Crystal & Symmetry & Case & Method & Remark & Result \\
\hline
NaReO4 & I41/a & (101) surface, ending in Na over O, from the bulk band edges & HSE06 hybrid DFT & - & valence band maximum below the vacuum level 8.20 eV \\
monoclinic Y$_2$O$_2$(SO$_4$) & No. 15 & (20$\bar{1}$) surface plane, terminated by 2 O, with O beneath, from the bulk band edges & HSE06 hybrid DFT & - & electron affinity (EA) 0.86 eV \\
rhombohedral K$_2$LiAlF$_6$(01$\bar{1}$2) surface & - & K-terminated, with F beneath, from the bulk band edges & r2SCAN meta-GGA & - & valence band maximum below the vacuum level 7.43 eV \\
orthorhombic ordered Ba$_{0.75}$Sr$_{0.25}$O & No. 65 & missing O atom, site 4i at 0 0.26 0 & r2SCAN with HSE06 band edges & further charges may be stable & zero-phonon transition energy for hole capture by the q = +1 defect 2.40 eV; lattice reorganization energy λ (h⁺ capture, initial q = +1) 0.65 eV; avg. phonon energy (h⁺ capture at q = +1) 36 meV; HR factor S, lower limit (h⁺ capture, charge state +1) 17.9; classical activation energy for non-radiative capture of a hole by the defect with charge +1 1.18 eV; PL peak position for radiative hole capture by the +1 charge state 1.75 eV \\